Calculations on Ca4BiSe2I (I4/mmm) with r²SCAN yield a lowest optical phonon frequency at Γ (imaginary shown as negative) of 60.03 cm^-1, a direction-averaged optical dielectric constant of 6.332 and a n_∞ (orientational average) of 2.516.
With GGA-PBEsol, we obtain for SrPtO3 (Imma) (-2% biaxial strain in the (100) plane) a lowest optical phonon frequency at Γ (imaginary shown as negative) of -74.00 cm^-1.
With GGA-PBEsol, we obtain for TaNbBi2 (Pmm2) a lowest optical phonon frequency at Γ (imaginary shown as negative) of 40.12 cm^-1.
Calculations on Ca2WSe5 (C2) with GGA-PBEsol yield a lowest optical phonon frequency at Γ (imaginary shown as negative) of 34.84 cm^-1.
Calculations on K6AgAuO2 (P-6m2) with SevenNet-0 (machine-learned potential) yield a lowest optical phonon frequency at Γ (imaginary shown as negative) of 11.09 cm^-1.
With HSE, we obtain for HgYAuGa (F-43m) a lowest optical phonon frequency at Γ (imaginary shown as negative) of 81.28 cm^-1.
With HSEsol, we obtain for TiNb2Si2C5 (P3m1) a lowest optical phonon frequency at Γ (imaginary shown as negative) of 55.33 cm^-1.
Calculations on Sc2SbBi (P63/mmc) with PET-OMat-S (machine-learned potential) yield a lowest optical phonon frequency at Γ (imaginary shown as negative) of 52.64 cm^-1.
Calculations on AgBiOSe (P4/nmm) (biaxially strained by +3% in the (110) plane, cell otherwise fixed) with DFT-LDA yield a lowest optical phonon frequency at Γ (imaginary shown as negative) of -37.37 cm^-1.
With GGA-PBEsol, we obtain for Cu3Rh2Pt (P3m1) a lowest optical phonon frequency at Γ (imaginary shown as negative) of 51.01 cm^-1, an ab-plane electron-phonon resistivity at room temperature of 14.44 micro-ohm cm, a ρ_c (phonon-limited, 300 K) of 20.09 micro-ohm cm, a λ of 0.380 and a mean free path of electrons at room temperature of 5.018 nm.
With AM05, we obtain for KBr2 (C2/m) (+4.5% biaxial strain in the (100) plane) a lowest optical phonon frequency at Γ (imaginary shown as negative) of 24.56 cm^-1.
Calculations on SbSBr (C2/m) (at 2 GPa) with r2SCAN+D3(BJ) yield a lowest optical phonon frequency at Γ (imaginary shown as negative) of 52.61 cm^-1.
With GGA-PBEsol, we obtain for Al3BNP3 (Cm) a lowest optical phonon frequency at Γ (imaginary shown as negative) of 99.76 cm^-1.
Calculations on CuSn2 (Fm-3m) with r²SCAN yield a lowest optical phonon frequency at Γ (imaginary shown as negative) of 112.0 cm^-1.
Calculations on LaRu2GeP (I4mm) with PET-MAD-S 1.6 (machine-learned potential) yield a lowest optical phonon frequency at Γ (imaginary shown as negative) of 88.56 cm^-1.
With r²SCAN, we obtain for K2H2S (C2/c) a lowest optical phonon frequency at Γ (imaginary shown as negative) of 43.69 cm^-1, a direction-averaged optical dielectric constant of 3.044 and a n_∞ (orientational average) of 1.745.
Calculations on Ba3NiO4 (R-3c) with MACE-MPA-0+D3(BJ) (machine-learned potential) yield a lowest optical phonon frequency at Γ (imaginary shown as negative) of 46.24 cm^-1.
Calculations on CaNiSn (P4/nmm) with PET-OMat-S (machine-learned potential) yield a lowest optical phonon frequency at Γ (imaginary shown as negative) of 38.14 cm^-1.
Calculations on Mg4NiTl (I422) with GGA-PBEsol yield a lowest optical phonon frequency at Γ (imaginary shown as negative) of 67.31 cm^-1.
Calculations on Rb4Ta3NbO12 (Im-3m) with SevenNet-0 (machine-learned potential) yield a lowest optical phonon frequency at Γ (imaginary shown as negative) of -177.4 cm^-1.
With rVV10, we obtain for AlBr2I (P-1) (at 2 GPa) a lowest optical phonon frequency at Γ (imaginary shown as negative) of 43.35 cm^-1.
With GGA-PBEsol, we obtain for Rh2CuTi3 (Cmmm) (same cell size and shape as Rh2CuAl3) a lowest optical phonon frequency at Γ (imaginary shown as negative) of -86.32 cm^-1.
With GGA-PBEsol, we obtain for RbLiNa2SeS (Imm2) a lowest optical phonon frequency at Γ (imaginary shown as negative) of -123.4 cm^-1, a direction-averaged optical dielectric constant of 4.112 and a n_∞ (orientational average) of 2.028.
With MACE-MPA-0 (machine-learned potential), we obtain for Cd4Zn2SeS3Te2 (C2) (-4.5% biaxial strain in the (001) plane) a lowest optical phonon frequency at Γ (imaginary shown as negative) of 25.80 cm^-1.
Calculations on CdI2-type silicon(IV) sulfide (+1% [11-20] uniaxial strain) with rev-vdW-DF2 yield a lowest optical phonon frequency at Γ (imaginary shown as negative) of 227.1 cm^-1, an average lattice thermal conductivity at room temperature of 21.00 W/mK, a lattice thermal conductivity perpendicular to the c axis at room temperature of 30.08 W/mK, a lattice thermal conductivity parallel to c (300 K) of 2.851 W/mK and a direction-averaged lattice contribution to the thermal conductivity at room temperature with every element isotopically pure of 21.26 W/mK.
With rev-vdW-DF2, we obtain for Ba2AsPS6 (R3) a lowest optical phonon frequency at Γ (imaginary shown as negative) of -63.94 cm^-1.
With HSE, we obtain for GaAl3Sb3As (Pmm2) (+0.75% biaxial strain in the (100) plane) a lowest optical phonon frequency at Γ (imaginary shown as negative) of 65.70 cm^-1.
With PET-OMat-S (machine-learned potential), we obtain for InGa3N2As2 (R3m) a lowest optical phonon frequency at Γ (imaginary shown as negative) of 37.60 cm^-1.
With r²SCAN, we obtain for Sr2Ga2Si2PN5 (P1) a lowest optical phonon frequency at Γ (imaginary shown as negative) of 96.84 cm^-1, a direction-averaged optical dielectric constant of 5.715 and a n_∞ (orientational average) of 2.391.
With AM05, we obtain for LiYPdSi (F-43m) a lowest optical phonon frequency at Γ (imaginary shown as negative) of 166.5 cm^-1.
With MACE-MPA-0 (machine-learned potential), we obtain for Ba3Lu2S6 (I4/mmm) a lowest optical phonon frequency at Γ (imaginary shown as negative) of -39.45 cm^-1.
With GGA-PBEsol, we obtain for Al6P5As (C222) (at 3 GPa) a lowest optical phonon frequency at Γ (imaginary shown as negative) of 101.5 cm^-1, an average lattice thermal conductivity at room temperature of 38.13 W/mK and a direction-averaged lattice contribution to the thermal conductivity at room temperature with every element isotopically pure of 38.13 W/mK.